Crystal; Case; Theory; Remark; Result
wurtzite AlN with Mg on 8.33% of the cation sites and Hf on 8.33% of the cation sites; (0001) film at +2% biaxial strain, one quasi-random Al40Mg4Hf4N48 cell; LDA; not checked against measurements; "a lattice parameter 3.218 Å; unit-cell edge c 4.871 Å"
perovskite LaScO3; (110) film at +2% biaxial strain, space group Pnma, pseudocubic axes a ≤ b; LDA; not checked against measurements; "unit cell parameter a 3.990 Å; length of lattice vector b 3.990 Å; cell parameter along the c axis 4.073 Å; unit-cell volume per formula unit (V/Z) 64.78 Å^3; mean metal–anion–metal bridging angle between octahedra 148.1 degrees; maximum absolute deviation of the lattice angles α, β, γ from 90° 2.4 degrees"